Relaxed structures from a DFT study of interstitial O near the interface of amorphous HfO2 on monolayer MoS2

They can include metastable forms and reference structures, such as a clean host or a free molecule. Learned potentials proposed many of the starting structures, and made any amorphous part.

A periodic cell (H8Hf46Mo16O97S32, charge -2), relaxed in r2SCAN+rVV10:
199
Lattice="12.6898 0 0 0 10.9897 0 0 0 19.6023" pbc="T T T"
S 10.484 0.682 1.221
S 0.991 0.901 1.468
S 4.172 0.885 1.482
S 7.361 0.904 1.478
S 2.57 3.636 1.482
S 5.763 3.647 1.47
S 8.983 3.635 1.524
S 12.071 3.625 1.494
S 0.992 6.39 1.488
S 4.154 6.395 1.502
S 7.365 6.388 1.525
S 10.52 6.398 1.516
S 2.586 9.135 1.498
S 5.765 9.109 1.542
S 12.121 9.109 1.514
S 8.885 9.103 1.606
Mo 8.982 0.015 3.031
Mo 0.991 2.736 3.039
Mo 4.172 2.728 3.03
Mo 7.352 2.745 3.036
Mo 2.578 5.467 3.039
Mo 5.758 5.463 3.043
Mo 2.579 10.967 3.042
Mo 5.76 10.964 3.048
Mo 12.055 10.986 3
Mo 10.533 2.744 3.138
Mo 8.939 5.481 3.082
Mo 12.113 5.484 3.058
Mo 1.016 8.211 3.062
Mo 4.163 8.222 3.076
Mo 7.313 8.19 3.123
Mo 10.534 8.214 3.081
S 0.98 0.897 4.579
S 4.167 0.901 4.593
S 7.346 0.915 4.595
S 10.534 0.917 4.622
S 2.591 3.642 4.588
S 5.754 3.631 4.588
S 8.917 3.655 4.636
S 12.136 3.68 4.614
S 1.014 6.385 4.616
S 4.168 6.365 4.599
S 7.333 6.352 4.636
S 10.533 6.39 4.636
S 2.58 9.148 4.623
S 8.937 9.156 4.619
S 12.118 9.172 4.585
S 5.736 9.152 4.65
H 9.004 10.146 6.674
H 11.366 7.541 6.921
H 9.02 3.471 7.124
O 2.51 2.116 7.205
O 12.019 10.756 7.27
O 12.098 2.648 7.378
O 12.215 7.614 7.376
O 9.242 10.793 7.351
Hf 10.784 1.237 7.476
H 6.364 5.568 7.45
O 1.677 4.872 7.609
O 6.74 6.449 7.614
O 3.71 6.769 7.646
O 5.412 4.017 7.799
O 4.389 9.926 7.827
O 8.967 2.922 7.928
O 1.986 9.905 7.998
Hf 3.175 0.642 8.314
O 5.25 1.227 8.259
Hf 1.097 2.962 8.324
Hf 3.679 4.873 8.272
O 11.115 5.083 8.364
Hf 0.052 9.386 8.424
O 7.631 9.093 8.501
Hf 0.189 5.937 8.562
Hf 6.678 2.72 8.65
Hf 3.337 8.361 8.659
Hf 6.058 10.344 8.855
O 1.375 7.628 9.068
O 7.588 0.794 9.24
O 1.131 1.251 9.325
Hf 7.293 7.172 9.303
O 10.532 0.833 9.406
O 9.205 6.546 9.441
O 10.799 8.963 9.431
Hf 9.184 10.163 9.406
O 3.077 3.331 9.564
O 7.553 4.546 9.575
Hf 9.69 4.503 9.62
O 5.373 8.233 9.604
O 0.703 4.386 9.915
O 3.798 5.697 10.152
O 3.263 0.306 10.321
O 12.262 6.67 10.44
O 0.539 9.826 10.376
O 6.046 2.668 10.523
O 11.228 3.307 10.588
O 3.13 8.421 10.786
O 5.89 10.72 10.787
O 8.529 8.657 10.861
O 8.671 2.778 10.99
Hf 10.305 7.469 10.972
O 6.585 6.373 11.125
Hf 1.249 0.65 11.209
Hf 0.951 8.046 11.193
O 8.98 0.062 11.312
Hf 10.426 1.671 11.311
Hf 4.697 7.113 11.323
Hf 7.216 1.205 11.422
Hf 3.016 4.145 11.42
O 10.343 5.447 11.392
Hf 6.923 4.303 11.558
Hf 12.297 4.812 11.629
O 1.62 5.624 11.939
Hf 4.14 10.347 11.868
O 1.896 2.443 12.086
O 11.728 8.409 12.142
O 12.143 0.889 12.221
O 4.965 4.423 12.265
O 5.338 8.761 12.483
O 2.19 10.419 12.513
Hf 8.374 9.448 12.771
O 6.968 2.59 13.026
O 8.277 4.84 13.026
O 9.392 7.542 13
O 1.602 8.07 13.039
O 4.658 0.788 13.05
O 7.25 0.05 13.182
O 3.863 6.732 13.172
O 9.894 1.827 13.292
O 12.434 3.731 13.35
O 12.296 6.301 13.575
O 10.057 9.98 13.558
O 2.883 4.199 13.659
Hf 1.909 6.253 13.98
Hf 1.444 2.749 14.133
Hf 11.177 8.099 14.111
Hf 11.24 0.526 14.213
O 6.119 6.136 14.199
Hf 8.648 3.198 14.278
Hf 6.024 1.077 14.45
Hf 4.731 4.661 14.449
Hf 8.155 6.452 14.395
Hf 5.171 7.955 14.356
O 7.308 8.489 14.376
Hf 1.726 9.636 14.398
O 12.369 9.758 14.579
O 1.854 0.719 14.681
O 3.703 9.32 14.844
O 4.903 2.692 15.123
Hf 11.693 4.965 15.106
O 10.083 6.299 15.113
O 12.569 1.927 15.317
O 1.056 4.761 15.293
O 10.33 3.458 15.382
O 1.556 7.722 15.367
O 7.653 1.965 15.532
O 7.895 4.68 15.519
O 3.53 6.001 15.486
O 5.9 10.498 15.672
O 10.305 0.713 15.91
O 9.97 8.873 15.901
O 2.378 2.795 16.096
O 12.078 6.883 16.191
O 7.963 7.105 16.441
O 5.416 8.032 16.365
O 5.353 4.7 16.59
Hf 7.285 9.112 16.627
O 1.74 9.865 16.645
Hf 1.381 0.916 16.724
Hf 4.054 9.716 16.856
Hf 11.337 2.333 17.027
Hf 4.338 2.661 17.093
O 11.949 4.362 17.103
Hf 10.25 7.258 17.078
Hf 0.921 7.944 17.204
O 3.439 0.72 17.284
Hf 1.337 4.198 17.27
Hf 7.256 5.273 17.334
O 8.246 10.767 17.318
O 12.199 0.345 17.446
Hf 7.844 1.794 17.517
Hf 3.89 6.181 17.462
Hf 10.418 10.333 17.529
O 1.694 6.152 17.814
O 3.205 8.12 17.779
O 5.862 1.706 17.866
O 11.708 8.581 17.92
O 0.652 2.453 17.989
O 9.789 1.965 18.149
O 3.334 4.214 18.057
O 9.282 5.711 18.113
O 5.81 9.668 18.14
O 7.626 3.652 18.247
O 8.98 8.579 18.209
O 5.748 6.342 18.491
H 5.999 10.54 18.523
H 9.645 4.941 18.567
H 5.908 7.143 19.006
H 8.908 8.696 19.172
O 10.36 10.635 19.566

A periodic cell (H8Hf46Mo16O97S32), relaxed in HSE06+D3(BJ):
199
Lattice="12.6898 0 0 0 10.9897 0 0 0 19.6023" pbc="T T T"
O 0.326 8.793 0.005
S 11.046 0.746 1.441
S 11.066 6.213 1.442
S 1.595 0.743 1.459
S 4.721 0.741 1.536
S 7.852 0.741 1.495
S 3.165 3.484 1.535
S 6.274 3.5 1.531
S 9.458 3.503 1.462
S 12.682 3.496 1.456
S 1.602 6.213 1.514
S 7.852 6.241 1.527
S 0.076 8.92 1.483
S 3.189 8.967 1.536
S 9.426 8.971 1.516
S 4.704 6.229 1.598
S 6.284 8.963 1.57
Mo 1.556 2.56 3.022
Mo 7.888 2.58 3.02
Mo 11.068 2.588 2.972
Mo 9.48 5.323 3.008
Mo 12.663 5.319 3.002
Mo 1.603 8.036 3.05
Mo 11.066 8.047 2.961
Mo 9.468 10.82 3.006
Mo 12.668 10.829 2.95
Mo 4.723 2.564 3.086
Mo 3.131 5.298 3.096
Mo 6.307 5.31 3.092
Mo 4.723 8.061 3.121
Mo 7.884 8.059 3.085
Mo 3.133 10.806 3.058
Mo 6.297 10.808 3.071
S 1.51 0.727 4.547
S 11.063 0.769 4.5
S 9.499 3.49 4.535
S 12.648 3.493 4.52
S 11.073 6.239 4.523
S 12.652 8.994 4.474
S 4.708 0.727 4.614
S 7.901 0.757 4.558
S 3.115 3.46 4.609
S 6.332 3.466 4.61
S 1.523 6.217 4.598
S 4.721 6.21 4.645
S 7.926 6.218 4.602
S 3.126 8.989 4.629
S 6.319 8.988 4.643
S 9.516 8.985 4.55
H 8.955 10.141 6.659
H 11.19 7.507 7.011
H 8.838 3.497 7.097
O 2.347 2.033 7.165
O 11.957 10.697 7.243
O 12.004 2.64 7.327
O 12.086 7.574 7.348
O 9.153 10.831 7.293
H 6.236 5.606 7.407
Hf 10.764 1.177 7.477
O 6.62 6.484 7.542
O 1.536 4.838 7.591
O 3.563 6.775 7.556
O 5.275 4.036 7.747
O 4.264 9.907 7.84
O 8.749 2.995 7.917
O 1.872 9.85 7.989
Hf 3.549 4.9 8.223
Hf 3.029 0.588 8.315
O 5.094 1.232 8.276
Hf 1.006 2.924 8.296
O 11 5.069 8.358
Hf 12.641 9.328 8.45
Hf 0.054 5.924 8.526
O 7.466 9.144 8.474
Hf 6.509 2.757 8.659
Hf 3.231 8.315 8.671
Hf 5.903 10.378 8.889
O 1.255 7.59 9.04
O 7.443 0.821 9.232
O 1.014 1.233 9.332
Hf 7.1 7.211 9.261
O 10.432 0.835 9.383
O 9.022 6.559 9.355
O 10.632 8.978 9.363
Hf 9.031 10.206 9.382
O 2.955 3.335 9.49
Hf 9.495 4.51 9.567
O 7.361 4.58 9.587
O 5.202 8.201 9.615
O 0.696 4.366 10
O 3.564 5.737 10.087
O 3.12 0.217 10.308
O 12.09 6.674 10.355
O 0.43 9.761 10.379
O 5.904 2.708 10.547
O 11.083 3.335 10.479
O 2.967 8.34 10.823
O 8.381 8.712 10.805
O 5.785 10.732 10.827
O 8.545 2.811 10.942
Hf 10.113 7.473 10.855
O 6.443 6.414 11.109
Hf 1.12 0.59 11.215
Hf 0.874 7.944 11.195
O 8.865 0.114 11.298
Hf 10.297 1.725 11.278
Hf 2.643 4.186 11.297
O 10.144 5.464 11.331
Hf 7.092 1.26 11.42
Hf 4.519 7.013 11.395
Hf 6.745 4.363 11.572
Hf 12.084 4.816 11.56
O 1.357 5.813 11.938
Hf 4.004 10.346 11.891
O 1.872 2.364 12.049
O 11.582 8.369 12.026
O 11.989 0.878 12.202
O 4.742 4.621 12.198
O 5.129 8.733 12.457
O 2.059 10.39 12.547
Hf 8.205 9.497 12.734
O 9.238 7.594 12.907
O 6.858 2.674 13.029
O 4.537 0.798 13.052
O 12.463 3.688 13.09
O 8.119 4.909 13.054
O 1.296 8.098 13.134
O 7.145 0.138 13.193
O 9.818 2.003 13.258
O 3.659 6.775 13.287
O 2.594 4.307 13.602
O 9.874 10.025 13.599
O 12.07 6.384 13.873
Hf 11.045 8.219 13.897
Hf 1.266 2.774 14.051
Hf 1.618 6.277 14.06
Hf 11.088 0.619 14.185
O 5.949 6.198 14.222
O 7.111 8.523 14.243
Hf 8.562 3.312 14.306
Hf 5.885 1.198 14.416
Hf 4.482 4.788 14.375
Hf 8.007 6.573 14.389
Hf 5.028 8.033 14.36
Hf 1.528 9.645 14.446
O 12.142 9.815 14.608
O 1.603 0.723 14.668
O 3.505 9.357 14.847
O 4.705 2.811 15.038
O 12.367 2.016 15.276
O 9.938 6.899 15.253
O 10.275 3.815 15.423
O 0.696 4.874 15.407
O 7.867 4.831 15.539
O 3.247 5.96 15.547
O 1.241 7.733 15.522
O 7.462 2.146 15.579
Hf 11.416 5.48 15.662
O 5.724 10.673 15.713
O 9.994 1.03 15.752
O 2.162 2.877 16.036
O 9.12 9.374 16.227
O 7.681 7.219 16.401
O 5.22 8.178 16.378
O 5.218 4.789 16.567
Hf 1.167 0.976 16.683
Hf 7.02 9.293 16.745
O 1.565 9.928 16.713
Hf 3.836 9.815 16.857
Hf 11.193 2.498 16.96
Hf 4.131 2.739 17.008
O 11.725 7.182 16.995
O 3.235 0.83 17.23
O 11.918 0.454 17.319
Hf 1.2 4.239 17.293
Hf 7.107 5.397 17.314
Hf 9.693 7.739 17.329
O 11.801 4.452 17.402
Hf 0.917 8.004 17.438
Hf 3.761 6.204 17.462
Hf 9.955 10.81 17.475
Hf 7.585 1.99 17.569
O 3.053 8.159 17.798
O 7.87 10.97 17.768
O 5.64 1.919 17.928
O 1.618 6.171 17.892
O 0.486 2.476 17.951
O 9.154 5.877 18.047
O 9.672 1.873 18.135
O 3.188 4.231 18.052
O 5.414 9.927 18.215
O 7.587 3.811 18.308
O 10.455 9.169 18.449
H 9.622 5.181 18.509
O 5.613 6.423 18.488
O 7.818 8.339 18.473
H 5.59 10.845 18.464
H 5.909 7.282 18.813
H 7.974 8.958 19.187

A periodic cell (H8Hf46Mo16O97S32, charge -1, net moment 1 μB), relaxed in HSE06+D3(BJ):
199
Lattice="12.6898 0 0 0 10.9897 0 0 0 19.6023" pbc="T T T"
S 12.677 8.955 1.332
S 1.481 0.788 1.458
S 4.619 0.786 1.527
S 7.757 0.782 1.501
S 10.938 0.779 1.454
S 3.051 3.526 1.529
S 6.173 3.537 1.528
S 9.359 3.535 1.473
S 12.566 3.535 1.459
S 1.478 6.251 1.503
S 7.752 6.277 1.528
S 10.948 6.26 1.451
S 3.082 9.02 1.52
S 9.327 9.023 1.521
S 4.593 6.274 1.576
S 6.189 9.007 1.561
Mo 12.563 10.808 2.945
Mo 1.444 2.614 3.023
Mo 7.784 2.617 3.028
Mo 10.968 2.633 2.988
Mo 9.358 5.353 3.021
Mo 12.549 5.361 2.998
Mo 1.456 8.105 3.01
Mo 11.019 8.132 2.958
Mo 3.029 10.854 3.045
Mo 9.363 10.86 3.021
Mo 4.614 2.607 3.077
Mo 3.023 5.348 3.078
Mo 6.194 5.352 3.08
Mo 4.615 8.104 3.102
Mo 7.772 8.09 3.083
Mo 6.193 10.852 3.067
S 1.396 0.757 4.529
S 10.981 0.793 4.506
S 12.544 3.545 4.526
S 10.964 6.308 4.511
S 9.425 9.009 4.544
S 12.568 9.03 4.513
S 4.599 0.771 4.605
S 7.791 0.794 4.568
S 3.01 3.515 4.599
S 6.218 3.51 4.602
S 9.392 3.525 4.551
S 1.411 6.28 4.57
S 4.607 6.258 4.626
S 7.806 6.255 4.599
S 3.004 9.03 4.597
S 6.207 9.028 4.633
H 8.98 10.121 6.629
H 11.281 7.474 6.909
H 8.831 3.473 7.08
O 2.377 2.012 7.173
O 11.999 10.672 7.244
O 12.03 2.614 7.344
O 12.134 7.544 7.346
O 9.18 10.793 7.285
Hf 10.797 1.141 7.434
H 6.253 5.58 7.407
O 1.562 4.81 7.601
O 6.629 6.458 7.562
O 3.589 6.748 7.572
O 5.301 4.012 7.757
O 4.294 9.88 7.843
O 8.744 2.995 7.914
O 1.902 9.824 7.998
Hf 3.574 4.873 8.225
Hf 3.059 0.562 8.312
O 5.123 1.208 8.28
Hf 1.034 2.896 8.302
O 11.03 5.039 8.361
Hf 12.672 9.297 8.446
Hf 0.08 5.898 8.521
O 7.49 9.117 8.476
Hf 6.538 2.736 8.659
Hf 3.26 8.292 8.677
Hf 5.933 10.355 8.888
O 1.284 7.561 9.045
O 7.472 0.796 9.228
O 1.051 1.205 9.338
Hf 7.127 7.186 9.269
O 10.449 0.819 9.355
O 9.05 6.531 9.352
O 10.665 8.954 9.361
Hf 9.063 10.182 9.365
O 2.986 3.309 9.495
Hf 9.52 4.482 9.563
O 7.384 4.563 9.599
O 5.228 8.175 9.622
O 0.73 4.336 10.014
O 3.592 5.707 10.093
O 3.157 0.186 10.307
O 12.117 6.646 10.352
O 0.461 9.733 10.377
O 11.113 3.313 10.479
O 5.937 2.682 10.551
Hf 10.142 7.447 10.85
O 2.995 8.31 10.827
O 8.413 8.685 10.799
O 5.82 10.706 10.828
O 8.58 2.781 10.928
O 6.474 6.396 11.121
Hf 1.155 0.558 11.217
Hf 0.901 7.914 11.193
O 8.901 0.085 11.287
Hf 10.333 1.694 11.259
Hf 2.659 4.162 11.296
O 10.169 5.439 11.329
Hf 7.129 1.235 11.415
Hf 4.546 6.983 11.399
Hf 6.772 4.339 11.577
Hf 12.11 4.794 11.566
O 1.383 5.793 11.941
Hf 4.038 10.321 11.894
O 11.611 8.343 12.021
O 1.907 2.331 12.051
O 12.019 0.848 12.189
O 4.776 4.602 12.202
O 5.161 8.708 12.454
O 2.095 10.363 12.548
Hf 8.239 9.47 12.725
O 9.274 7.568 12.9
O 6.897 2.648 13.026
O 4.576 0.774 13.05
O 12.499 3.655 13.083
O 8.154 4.883 13.052
O 1.321 8.075 13.13
O 7.184 0.113 13.188
O 9.85 1.978 13.244
O 3.689 6.754 13.293
O 2.625 4.282 13.599
O 9.905 9.998 13.594
O 12.095 6.351 13.863
Hf 11.081 8.193 13.894
Hf 1.301 2.745 14.051
Hf 1.648 6.262 14.069
Hf 11.116 0.596 14.179
O 5.982 6.174 14.221
O 7.148 8.494 14.227
Hf 8.599 3.287 14.306
Hf 5.925 1.174 14.414
Hf 4.511 4.766 14.377
Hf 8.042 6.549 14.386
Hf 5.068 8.012 14.358
Hf 1.559 9.611 14.453
O 12.173 9.795 14.598
O 1.636 0.696 14.666
O 3.544 9.336 14.837
O 4.739 2.785 15.032
O 9.971 6.879 15.248
O 12.397 1.988 15.267
O 10.31 3.793 15.416
O 0.726 4.848 15.404
O 7.899 4.807 15.534
O 1.268 7.713 15.514
O 7.499 2.123 15.578
O 3.275 5.93 15.55
O 10.025 1.002 15.746
Hf 11.449 5.462 15.667
O 5.767 10.649 15.704
O 2.193 2.85 16.029
O 9.157 9.351 16.232
O 7.717 7.197 16.392
O 5.263 8.161 16.37
O 5.251 4.765 16.56
Hf 1.201 0.946 16.68
O 1.607 9.901 16.701
Hf 7.056 9.271 16.756
Hf 3.87 9.786 16.851
Hf 11.227 2.474 16.954
Hf 4.163 2.708 17.003
O 11.758 7.156 16.99
O 3.269 0.804 17.221
O 11.949 0.427 17.311
Hf 1.233 4.212 17.292
Hf 7.14 5.377 17.312
Hf 9.73 7.715 17.335
O 11.836 4.425 17.397
Hf 3.79 6.168 17.469
Hf 0.955 7.983 17.476
Hf 9.989 10.785 17.484
Hf 7.617 1.968 17.573
O 3.097 8.124 17.779
O 7.905 10.948 17.767
O 5.672 1.888 17.916
O 0.517 2.447 17.942
O 1.656 6.136 17.889
O 3.221 4.194 18.045
O 9.189 5.843 18.027
O 9.703 1.857 18.121
O 5.447 9.908 18.204
O 7.608 3.789 18.303
H 9.636 5.175 18.547
O 5.644 6.392 18.482
O 7.849 8.307 18.47
O 10.483 9.144 18.455
H 5.618 10.821 18.471
H 5.932 7.238 18.845
H 8.014 8.894 19.212
O 0.453 8.745 19.463

A periodic cell (H8Hf46Mo16O97S32, charge -2), relaxed in HSE06+D3(BJ):
199
Lattice="12.6898 0 0 0 10.9897 0 0 0 19.6023" pbc="T T T"
S 0.011 9.219 1.121
S 10.995 6.592 1.448
S 11.016 1.124 1.534
S 7.789 1.164 1.514
S 9.406 3.875 1.506
S 12.601 3.862 1.522
S 1.532 6.578 1.531
S 7.789 6.624 1.524
S 3.092 9.417 1.51
S 9.382 9.434 1.49
S 1.443 1.129 1.554
S 4.628 1.164 1.553
S 3.063 3.876 1.586
S 6.196 3.902 1.555
S 4.617 6.642 1.587
S 6.219 9.392 1.55
Mo 11.074 8.49 2.891
Mo 9.391 0.255 3.045
Mo 9.393 5.719 3.025
Mo 12.586 5.712 3.022
Mo 1.449 8.475 2.962
Mo 7.82 8.462 3.045
Mo 3.046 0.237 3.076
Mo 6.222 0.238 3.073
Mo 12.554 0.223 3.132
Mo 1.47 2.971 3.105
Mo 4.644 2.974 3.115
Mo 7.811 2.988 3.053
Mo 10.992 2.988 3.061
Mo 3.067 5.71 3.116
Mo 6.228 5.73 3.09
Mo 4.641 8.478 3.086
S 10.996 6.694 4.487
S 12.578 9.34 4.517
S 9.474 9.352 4.499
S 1.455 1.125 4.617
S 4.636 1.127 4.629
S 7.809 1.159 4.59
S 10.949 1.162 4.607
S 6.252 3.897 4.622
S 9.402 3.914 4.585
S 12.565 3.924 4.593
S 7.845 6.649 4.589
S 1.443 6.674 4.571
S 4.653 6.656 4.635
S 3.013 9.377 4.577
S 6.251 9.388 4.608
S 3.057 3.888 4.661
H 9.022 10.093 6.605
H 11.418 7.406 6.736
H 8.882 3.389 7.081
O 2.431 1.982 7.226
O 12.172 7.477 7.33
O 11.944 10.636 7.268
O 9.154 10.747 7.298
Hf 10.754 1.136 7.449
O 12.047 2.557 7.372
H 6.255 5.46 7.409
O 1.556 4.732 7.617
O 6.63 6.338 7.569
O 3.599 6.641 7.586
O 5.304 3.898 7.771
O 4.284 9.782 7.846
O 8.82 2.87 7.896
O 1.89 9.739 7.982
Hf 3.571 4.759 8.218
Hf 3.055 0.473 8.315
O 5.121 1.103 8.288
Hf 1.042 2.82 8.34
O 11.019 4.963 8.358
Hf 12.654 9.241 8.415
Hf 0.073 5.82 8.514
O 7.487 9.021 8.467
Hf 6.543 2.621 8.661
Hf 3.248 8.193 8.669
Hf 5.926 10.25 8.884
O 1.281 7.472 9.05
O 7.466 0.697 9.235
O 1.055 1.101 9.334
Hf 7.124 7.099 9.258
O 10.427 0.742 9.373
O 9.037 6.428 9.356
O 10.658 8.862 9.355
Hf 9.063 10.095 9.354
O 2.988 3.218 9.523
O 7.4 4.422 9.585
Hf 9.531 4.387 9.565
O 5.226 8.078 9.616
O 0.713 4.242 10.015
O 3.586 5.608 10.092
O 3.155 0.086 10.307
O 12.113 6.553 10.35
O 0.447 9.643 10.361
O 5.931 2.568 10.548
O 11.103 3.218 10.488
Hf 10.136 7.352 10.839
O 2.995 8.217 10.818
O 8.402 8.583 10.789
O 5.813 10.595 10.827
O 8.567 2.672 10.952
O 6.466 6.273 11.096
Hf 1.149 0.456 11.216
Hf 0.889 7.831 11.174
Hf 10.324 1.596 11.27
Hf 2.674 4.067 11.318
O 10.169 5.345 11.325
O 8.893 10.966 11.29
Hf 7.121 1.121 11.421
Hf 4.543 6.88 11.384
Hf 6.773 4.22 11.566
Hf 12.111 4.704 11.579
O 1.383 5.679 11.938
Hf 4.026 10.204 11.89
O 11.601 8.248 12.017
O 1.899 2.223 12.052
O 12.012 0.738 12.19
O 4.77 4.474 12.196
O 5.158 8.596 12.448
O 2.081 10.245 12.538
Hf 8.23 9.353 12.718
O 9.264 7.452 12.885
O 6.879 2.531 13.03
O 8.148 4.76 13.043
O 4.566 0.649 13.053
O 12.482 3.532 13.078
O 1.314 7.958 13.109
O 7.176 10.985 13.19
O 9.835 1.852 13.254
O 3.681 6.638 13.271
O 2.623 4.157 13.599
O 9.895 9.872 13.59
O 12.076 6.211 13.816
Hf 11.071 8.064 13.888
Hf 1.284 2.625 14.049
Hf 1.645 6.15 14.061
Hf 11.109 0.469 14.177
O 5.969 6.047 14.206
O 7.136 8.363 14.208
Hf 8.579 3.159 14.31
Hf 5.917 1.044 14.42
Hf 4.507 4.635 14.378
Hf 8.029 6.424 14.373
Hf 5.057 7.886 14.35
Hf 1.543 9.474 14.451
O 12.157 9.666 14.592
O 1.609 0.564 14.659
O 3.533 9.211 14.827
O 4.725 2.651 15.028
O 9.951 6.734 15.222
O 12.378 1.866 15.261
O 10.285 3.659 15.412
O 0.722 4.714 15.383
O 7.876 4.682 15.522
O 3.275 5.813 15.534
O 1.25 7.583 15.482
O 7.488 1.994 15.589
Hf 11.443 5.322 15.635
O 10.011 0.865 15.739
O 5.761 10.516 15.696
O 2.175 2.709 16.021
O 9.133 9.216 16.215
O 7.7 7.067 16.385
O 5.252 8.03 16.36
O 5.236 4.633 16.544
Hf 1.181 0.805 16.674
O 1.591 9.761 16.696
Hf 7.041 9.137 16.761
Hf 3.845 9.639 16.848
O 11.736 7.001 16.932
Hf 11.209 2.339 16.953
Hf 4.144 2.56 16.997
O 3.251 0.663 17.212
O 11.932 0.292 17.297
Hf 1.215 4.068 17.282
Hf 7.122 5.247 17.304
Hf 9.72 7.573 17.316
O 11.825 4.29 17.37
Hf 3.769 6.023 17.463
Hf 0.929 7.829 17.5
Hf 9.969 10.646 17.47
Hf 7.604 1.835 17.591
O 3.085 7.976 17.766
O 7.891 10.813 17.769
O 5.656 1.752 17.911
O 0.495 2.309 17.936
O 1.652 5.976 17.877
O 3.209 4.042 18.029
O 9.156 5.72 18.039
O 9.688 1.72 18.114
O 5.424 9.772 18.189
O 7.595 3.662 18.293
O 10.488 8.999 18.407
O 5.62 6.232 18.479
O 7.849 8.195 18.471
H 5.592 10.681 18.472
H 9.568 5.061 18.6
H 5.888 7.062 18.887
H 8.017 8.787 19.209
O 0.373 8.364 19.375
